At the B2GP-PLYP-D3(BJ)//ωB97X-D3(BJ) level, gaseous OH (name: hydroxyl radical) (remark: not checked against measurements) shows a vertical IP of 13.03 eV, an ionization energy (adiabatic) of 12.93 eV, a vertical electron affinity (VEA) of 1.74 eV and an anion vertical detachment energy of 1.74 eV.

According to CCSD(T)//ωB97X-D3(BJ), gaseous RuClBr3 (name: tribromochlororuthenium) (remark: not checked against measurements) has a vertical IP of 9.08 eV, an ionization energy (adiabatic) of 9.12 eV and a vertical electron affinity (VEA) of 2.97 eV.

According to r2SCAN-D4//ωB97X-D3(BJ), gaseous TaEtCl4 (name: tetrachloro(ethyl)tantalum) (remark: not checked against measurements) has a vertical IP of 9.82 eV, an ionization energy (adiabatic) of 8.45 eV, a vertical electron affinity (VEA) of 1.69 eV, an electron affinity (adiabatic) of 1.94 eV and an anion vertical detachment energy of 2.19 eV.

At the B2GP-PLYP-D3(BJ)//ωB97X-D3(BJ) level, gaseous TiF2(NH3) (name: amminedifluorotitanium) (remark: not checked against measurements) shows a vertical IP of 6.67 eV, an ionization energy (adiabatic) of 6.43 eV, a vertical electron affinity (VEA) of 0.20 eV, an electron affinity (adiabatic) of 0.28 eV and an anion vertical detachment energy of 0.30 eV.